Calculated properties

At the r²SCAN+rVV10 level, C$_{8}$CsTe (P2$_{1}$/c, monoclinic) shows a V/N of 19.6 A^3/atom.